DFT results

Task: estimate the r2SCAN meta-GGA result for Pd3Te8 (R-3, rhombohedral) (8 GPa).
Answer: dilatation ΔV/V -8.979 %

Task: estimate the PBEsol+DMFT result for Nb2V3N5 (P-6m2).
Answer: largest paramagnetic-state d-shell local moment at long times 0.075 Bohr magnetons, maximum instantaneous local moment of a d shell 1.676 Bohr magnetons and m*/m_band 1.179

Q: What does r2SCAN meta-GGA give for Na2TiF6 (P-31m)?
A: The heat of formation is -3.43 eV/atom.

Q: What does PET-MAD-S 1.6 (machine-learned potential) give for InGa3BBi5 (R3m, rhombohedral) (remark: without LO-TO splitting)?
A: The maximum zone-center phonon frequency (no LO-TO splitting) is 450 1/cm.